DFT results

transition-state theory on rev-vdW-DF2//r2SCAN+rVV10 gives the reaction O-H* + AlCl3 → O-AlCl2* + HCl at a full inhibitor layer of (dimethylamino)trimethylsilane (bound by SiMe3(NMe2) + H* → SiC3H9* + C2H7N; 2.8 per nm²), less one molecule per cell, on amorphous SiO₂ surface with an OH density of 4.1 nm⁻² (in-plane cell area 1.45 nm², pressure of the gas 10 Pa) (remark: not checked against measurements; one patch of a glass that a learned potential made; the slab has a lower form; with estimated vibrations) a Arrhenius activation energy of the reaction from the adsorbed state (250 °C) of 0.65 eV, a log10 of the rate constant of the reaction from the adsorbed state in s⁻¹ (250 °C) of 6.8, a log10 of the reverse rate constant in s⁻¹ (250 °C) of 7.8, a Arrhenius activation energy of desorption of the gaseous product (250 °C) of 0.30 eV, a log10 of the rate constant of desorption of the gaseous product in s⁻¹ (250 °C) of 12.8 and a log10 of the reaction probability per collision (250 °C) of 0.0.
transition-state theory on r2SCAN+rVV10 gives the reaction SiMe3(NMe2) → SiMe3* + NMe2* (SiMe3(NMe2) = (dimethylamino)trimethylsilane) on HfO₂ (amorphous, bare surface) (in-plane cell area 1.19 nm², pressure of the gas 10 Pa) (remark: this method missed its lab check on sticking probabilities; a lower path may exist; one patch of a glass that a learned potential made) a Arrhenius activation energy of the reaction from the adsorbed state (250 °C) of 0.77 eV, a log10 of the prefactor of the reaction from the adsorbed state in s⁻¹ (250 °C) of 11.1, a log10 of the rate constant of the reaction from the adsorbed state in s⁻¹ (250 °C) of 3.7, a log10 of the reverse rate constant in s⁻¹ (250 °C) of -5.5 and a log10 of the reaction probability per collision (250 °C) of -0.1.
transition-state theory on optB88-vdW//r2SCAN+rVV10 predicts that the reaction [C4H7O2]* + Ru(tmm)(CO)3 → [C4H7O2]Ru(tmm)(CO)2* + CO (Ru(tmm)(CO)3 = tricarbonyl(trimethylenemethane)ruthenium) at a full inhibitor layer of butanoic acid (bound by nPrCOOH + NH2* → C4H7O2* + NH3; 4.3 per nm²) on a-Si₃N₄ with 4.3 NH₂/nm² and 4.3 NH/nm² (in-plane cell area 1.16 nm², pressure of the gas 10 Pa) (remark: not checked against measurements; its edge-sharing tetrahedra may be unusually reactive; one patch of a glass that a learned potential made; the slab has a lower form; with estimated vibrations) has a Arrhenius activation energy of the reaction from the adsorbed state (250 °C) of 2.24 eV, a log10 of the rate constant of the reaction from the adsorbed state in s⁻¹ (250 °C) of -8.2, a log10 of the reverse rate constant in s⁻¹ (250 °C) of 12.4 and a log10 of the reaction probability per collision (250 °C) of -19.4.
transition-state theory on rev-vdW-DF2//r2SCAN+rVV10 gives the reaction Ru(dmbd)(CO)3 → Ru(dmbd)(CO)2* + CO* (Ru(dmbd)(CO)3 = tricarbonyl(2,3-dimethylbutadiene)ruthenium) at a full inhibitor layer of ethanol (bound by EtOH → C2H5O* + ½ H2; 5.7 per nm²) on clean Ru(0001) (in-plane cell area 1.57 nm², pressure of the gas 10 Pa) (remark: not checked against measurements; from a constrained structure, not a true saddle; the inhibitors move aside, over an unknown barrier; the top may be a constrained point on the way into the layer; with estimated vibrations) a Arrhenius activation energy of the reaction from the adsorbed state (250 °C) of 1.46 eV, a log10 of the rate constant of the reaction from the adsorbed state in s⁻¹ (250 °C) of -2.0, a log10 of the reverse rate constant in s⁻¹ (250 °C) of -3.6 and a log10 of the reaction probability per collision (250 °C) of -17.9.
transition-state theory on HSE06-D3(BJ)//r2SCAN+rVV10 gives the reaction [C2H5O]* + MoCl5 → Cl* + [C2H5O]MoCl4 at a full inhibitor layer of ethanol (bound by EtOH + OH* → C2H5O* + H2O; 5.4 per nm²) on amorphous Al₂O₃ surface with an OH density of 7.2 nm⁻² (in-plane cell area 1.11 nm², pressure of the gas 10 Pa) (remark: not checked against measurements; from a constrained structure, not a true saddle; one patch of a glass that a learned potential made; the slab has a lower form; with estimated vibrations) a Arrhenius activation energy of the reaction from the adsorbed state (400 °C) of 0.39 eV, a log10 of the rate constant of the reaction from the adsorbed state in s⁻¹ (400 °C) of 10.3 and a log10 of the reaction probability per collision (400 °C) of -2.5.